| Compound | Symmetry | Case | Method | Remark | Result |
|---|---|---|---|---|---|
| CaTaO3 | P4/mbm | - | r²SCAN | - | V/N 12.3 Å3/atom |
| CsYMgSe3 | Cmcm | - | PET-OMAD-S (machine-learned potential) | - | V/N 30.5 Å3/atom |
| CsK2Ag3Sb2 | R-3m | - | DFT-LDA | - | calculated direct band gap 0.780 eV |
| Rh2CuAl4 | P4/mmm | - | HSE12 | - | calculated energy band gap 0.00 eV |
| Sn2BiSbSe5 | R3m | - | DFT-LDA | - | frequency of the lowest Γ-point optical mode (negative values denote imaginary frequencies) 27.80 1/cm |
| NbZrS3Te | P3m1 | - | r2SCAN+D3(BJ) | - | formation enthalpy -1.36 eV atom⁻¹ |
| BiNbO4 | Cmc21 | biaxially strained by +2% in the (001) plane, cell otherwise fixed | GGA-PBEsol | - | energy relative to the unstrained structure 8.800 meV atom⁻¹; average in-plane stress (tensile positive) 4.969 GPa |
| MgZnSn2As4 | I-4 | - | GGA-PBEsol | - | V/N 26.2 Å3/atom |
| Ta2WRu | Fm-3m | - | r²SCAN | doubtful | DOS within ~0.2 eV of EF 0.344 states/eV per atom; average Fermi velocity 3.373 10⁵ m/s |
| MgSc2GeO6 | R3 | - | HSE | - | calculated energy band gap 6.27 eV |
| Be5Pt | F-43m | -1.2% biaxial strain in the (001) plane | AM05 | - | V/N 8.5 Å3/atom |
| BaHfBi2 | R-3m | +1% biaxial strain in the (0001) plane | MS-PBEl | - | V/N 34.2 Å3/atom |